With a mean-field microkinetic model on optB88-vdW//rev-vdW-DF2 (worse than guessing on published processes), we obtain for thermal AB-cycle ALD of Ti5Si3 (A = TiF4, B = SiH4) on Si/Ti-terminated Ti5Si3(0001) (doses: 10 Pa for 2 s then 100 Pa for 10 s, with 5 s purges) (remark: this model missed its lab check; some by-products' volatility is assumed; self-limited growth, off the film's composition) a net Si loading per cycle at T = 300 °C of 7.2 atoms/nm² and a net Ti loading per cycle at T = 300 °C of 3.6 atoms/nm². Calculations on thermal ALD of TiSi2 on Si-terminated C49-TiSi2(021) (axes a < c < b) from TiCl4, then SiH3CH3 (doses: 10 Pa for 2 s then 100 Pa for 10 s, with 5 s purges) with a mean-field microkinetic model on rev-vdW-DF2 (worse than guessing on published processes) (remark: this model missed its lab check; saturation is unsure, as dense layers rebuild the surface; no growth of TiSi2, with solid SiC favoured; that may be false, as this functional puts deposition too far uphill; not yet steady) yield a net Si loading per cycle at T = 200 °C of 0.00 atoms/nm² and a net Ti loading per cycle at T = 200 °C of 0.00 atoms/nm².